formula	case	theory	remark	transition level above valence band of amorphous ZrO2 (-1/-2) [eV]
missing O atom with 2 H atoms added, near the boundary of amorphous ZrO₂ on amorphous Al₂O₃	in the amorphous Al₂O₃, 0.1 Å away from interface 1	TASK	one site in one model; one charge is only metastable; the glass itself may hold the carrier; the same calculation in HSE06 missed its lab check	4.88